Computed values

formula  space group  method  remark  result
CsAg₂TaS₄  Ama2, orthorhombic  r2SCAN+rVV10  -  E_f -0.91 eV per atom
La4Fe  Fdd2  r2SCAN  -  plasma energy 1.73 eV; r.m.s. Fermi speed 2.21 ×10⁵ m/s; electrical resistivity times electron MFP 39.0 ×10⁻¹⁶ Ω m²; ωp,min 1.66 eV; largest intraband plasma frequency 1.82 eV; ρλ product along the best axis 35.6 ×10⁻¹⁶ Ω m²
Ti₆Pt₅Ga  C2/m, monoclinic  r2SCAN  -  gallium 4p occupation number per atom 2.7; occupied Ga 4p band center relative to the Fermi level -3.27 eV
TiNbCP  P6₃mc, hexagonal  r2SCAN  -  real part of the dielectric function at 633 nm 3.5; imaginary part of the dielectric function at 633 nm 19
RaCa₄Te₅  C2/m, monoclinic  r2SCAN+rVV10 shifted to the HSE06 gap  -  theoretical absorption onset energy minus bandgap 0.72 eV; direct absorption onset at α = 10 μm⁻¹ 3.30 eV; 589 nm absorption coefficient due to k-conserving transitions 0.00 per μm; ideal solar conversion efficiency of a 0.5 micron thick PV cell without phonon-assisted absorption 3.5 %
K₃Tm₃NpS₈  R3̄m, rhombohedral  r2SCAN+rVV10  -  sulfur 3p occupation number per atom 4.8; barycentre of the filled part of the S 3p band referenced to the valence band edge Ev -1.90 eV
Cr3Si-type Mo₃Pt  -  r2SCAN  -  shear modulus G 86.0 GPa; E 234 GPa; Poisson's ratio ν 0.36; mass density 13 g/cm³; bulk modulus 283 GPa; universal elastic anisotropy (AU) 2.0
K₃GeTe₃  C2/c, monoclinic  HSE06  -  theoretical smallest valence-to-conduction band separation at the same k-point 2.01 eV; bandgap calculated with spin–orbit coupling (SOC) 1.87 eV; theoretical minimum direct band gap with spin-orbit coupling 1.90 eV
C₁₄H₁₉ClO  P2₁/m, monoclinic  r2SCAN+rVV10  -  electron DOS effective mass 4.3 mₑ; conduction-band effective DOS at 300 K 2.3e+20 cm^-3; energy offset of the second conduction band from the first 0.58 eV; hole density-of-states effective mass 24 mₑ; effective valence band density of states (300 K) 2.9e+21 cm^-3; energy separation between the two highest valence bands 0.00 eV
Tb3Mn2C6  P63/m  r2SCAN  metallic, and in good metals electrons carry most of the heat  ratio of bulk to shear moduli (K/G) 2.15; speed of longitudinal sound waves 5.47 km/s; transverse speed of sound 2.93 km/s; average acoustic velocity 3.28 km/s; ΘD 415 K; minimum lattice contribution to the thermal conductivity 1.1 W m-1 K-1
NH₄(HF)₃F  R3c, rhombohedral  r2SCAN+rVV10  -  H–F nearest-neighbor distance 0.98 Å; N–H nearest-neighbor distance 1.02 Å
PbC12N4H10Br2  P-1  r2SCAN+rVV10  -  incompressibility 12 GPa